## Ga3O2N (space group Pnma)
r²SCAN results
V/N: 13.1 Å^3/atom

## NiZnLa2S5 (space group P4/ncc, #130)
r2SCAN+rVV10 results
V/N: 23.3 Å^3/atom

## Ga2RuO6 (space group P42/mnm)
r²SCAN results
V/N: 10.2 Å^3/atom

## ReHfBa2N5 (space group Cmcm, #63)
r²SCAN results
V/N: 16.7 Å^3/atom

## PdCo (space group Cmcm, #63)
r²SCAN results
V/N: 13.1 Å^3/atom

## HfGdB4 (space group P6/mmm, #191)
r²SCAN results
V/N: 11.1 Å^3/atom

## Cd3Cu7Ni5Sc3 (space group P3m1, #156)
r²SCAN results
V/N: 13.8 Å^3/atom

## TaHf3PaCa3O14 (space group R-3m, #166)
r²SCAN results
V/N: 13.1 Å^3/atom

## Lu2NiO3(O2) (space group C2/m)
r2SCAN+U results
V/N: 11.9 Å^3/atom

## In4As2S3 (space group P1, #1)
r2SCAN+rVV10 results
V/N: 27.7 Å^3/atom

## BaMo2TcO9 (space group P-3m1)
r2SCAN+U results
V/N: 13.4 Å^3/atom

## YGeRuO6 (space group P312)
r2SCAN+rVV10 results
V/N: 11.8 Å^3/atom

## Pd6NiAg3Se8 (space group P1, #1)
r²SCAN results
V/N: 18.9 Å^3/atom

## InLiGe2 (space group P6_3/mmc, #194)
r²SCAN results
V/N: 22.2 Å^3/atom

## Os3MoTi4 (space group Im-3m, #229)
r²SCAN results
V/N: 14.8 Å^3/atom

## Ta2AgYTe6 (space group Cm, #8)
r2SCAN+rVV10 results
V/N: 29.3 Å^3/atom